Calculated properties

## rhombohedral Ta4W3 (R-3m, #166)
r2SCAN results
free-carrier plasma frequency: 7.25 eV
Fermi velocity vF (rms): 6.48 ×10⁵ m/s
ρ0λ product: 6.54 ×10⁻¹⁶ Ω m²
smallest intraband plasma frequency: 7.12 eV
Drude plasma energy (maximum over directions): 7.32 eV
resistivity scaling figure of merit ρλ for the best axis: 6.42 ×10⁻¹⁶ Ω m²

## Sc2MoB6 (P6/mmm)
r2SCAN results
free-carrier plasma frequency: 3.63 eV
Fermi velocity vF (rms): 6.10 ×10⁵ m/s
ρ0λ product: 23.9 ×10⁻¹⁶ Ω m²
smallest intraband plasma frequency: 3.43 eV
Drude plasma energy (maximum over directions): 3.73 eV
resistivity scaling figure of merit ρλ for the best axis: 23.6 ×10⁻¹⁶ Ω m²

## hexagonal ordered Mg2RhGe0.5Si0.5 (P-6m2, #187)
r2SCAN results
free-carrier plasma frequency: 5.16 eV
Fermi velocity vF (rms): 9.01 ×10⁵ m/s
ρ0λ product: 17.7 ×10⁻¹⁶ Ω m²
smallest intraband plasma frequency: 1.16 eV
Drude plasma energy (maximum over directions): 6.27 eV
resistivity scaling figure of merit ρλ for the best axis: 12.2 ×10⁻¹⁶ Ω m²

## monoclinic Pd4AuS (C2/c, #15)
r2SCAN results
free-carrier plasma frequency: 3.60 eV
Fermi velocity vF (rms): 3.91 ×10⁵ m/s
ρ0λ product: 15.7 ×10⁻¹⁶ Ω m²
smallest intraband plasma frequency: 3.48 eV
Drude plasma energy (maximum over directions): 3.79 eV
resistivity scaling figure of merit ρλ for the best axis: 14.2 ×10⁻¹⁶ Ω m²

## rhombohedral ordered Ba0.2Ca0.8 (R-3m, #166)
r2SCAN results
free-carrier plasma frequency: 1.51 eV
Fermi velocity vF (rms): 2.31 ×10⁵ m/s
ρ0λ product: 56.3 ×10⁻¹⁶ Ω m²
smallest intraband plasma frequency: 1.50 eV
Drude plasma energy (maximum over directions): 1.51 eV
resistivity scaling figure of merit ρλ for the best axis: 55.7 ×10⁻¹⁶ Ω m²

## orthorhombic ZrTa2B4 (Immm, #71)
r2SCAN results
free-carrier plasma frequency: 4.06 eV
Fermi velocity vF (rms): 7.06 ×10⁵ m/s
ρ0λ product: 22.5 ×10⁻¹⁶ Ω m²
smallest intraband plasma frequency: 3.90 eV
Drude plasma energy (maximum over directions): 4.37 eV
resistivity scaling figure of merit ρλ for the best axis: 19.0 ×10⁻¹⁶ Ω m²

## monoclinic PtAu8Zn2 (C2/m, #12)
r2SCAN results
free-carrier plasma frequency: 7.21 eV
Fermi velocity vF (rms): 10.6 ×10⁵ m/s
ρ0λ product: 10.4 ×10⁻¹⁶ Ω m²
smallest intraband plasma frequency: 6.92 eV
Drude plasma energy (maximum over directions): 7.46 eV
resistivity scaling figure of merit ρλ for the best axis: 9.94 ×10⁻¹⁶ Ω m²

## orthorhombic Zr3NiIr2In2Al (Amm2, #38)
r2SCAN results
free-carrier plasma frequency: 2.64 eV
Fermi velocity vF (rms): 3.46 ×10⁵ m/s
ρ0λ product: 29.4 ×10⁻¹⁶ Ω m²
smallest intraband plasma frequency: 1.25 eV
Drude plasma energy (maximum over directions): 4.18 eV
resistivity scaling figure of merit ρλ for the best axis: 13.3 ×10⁻¹⁶ Ω m²